Computed values

Q: What does r2SCAN+U+rVV10 give for Ba2La4CuPtO10 (Cmmm)?
A: The volume is 15.3 Å³ per atom.

Q: What does DFT (r2SCAN) give for the (20-1) surface of Sr2Ti6O13 (C2/m)?
A: The ionization energy is 3.28 eV.

Q: What does G0W0 with the Bethe-Salpeter equation (from r2SCAN) give for orthorhombic Al2CaO4 (C2221)?
A: The computed G0W0+BSE optical gap is 6.07 eV, the lowest direct exciton energy (G0W0+BSE) is 6.09 eV and the computed Eb of the optical-gap exciton is 0.74 eV.

Q: What does DFT (r2SCAN) give for a monoclinic Ir3Ba2O8(31-1) slab (C2/m)?
A: The γ_surf is 0.92 J/m^2.

Task: estimate the hybrid DFT (HSE06) result for tetragonal SnHgTl2Te4 (I-42m).
Answer: computed band-gap energy 0.46 eV

Q: What does r2SCAN+U give for hollandite Cr4RbO8?
A: The crystal density is 4.90 g cm⁻³, the E_hull (compound itself excluded from the hull) is 19 meV/atom and the total density of states (TDOS) at EF is 0.21 per eV per atom.

Task: estimate the DFT (r2SCAN) result for a monoclinic Tl4SiS4(10-1) slab (Cc).
Answer: γ_surf 0.12 J/m^2

Task: estimate the DFT (r2SCAN) result for tetragonal Fe3B2 (P4/mbm) (without spin polarization).
Answer: modulus of rigidity 137 GPa and Young's modulus (Y) 361 GPa